crystal  case  functional  remark  W–F distance in the transition state, breaking bond [Å]  ν‡ (magnitude of the imaginary frequency, fixed slab) [cm⁻¹]  net atomic Bader charges summed over the adsorbate in the transition state [e]  zero-point vibrational energy correction to the forward reaction barrier [eV]
the reaction WF6* → WF5* + F* on Si-terminated tetragonal WSi2(112) precovered with 6.4 Cl per nm²  1.24 nm² cell  rev-vdW-DF2  the layer has a lower arrangement that the search missed; the surface itself rearranges; may include a further rebuilding of the surface  2.86  19  -0.68  -0.01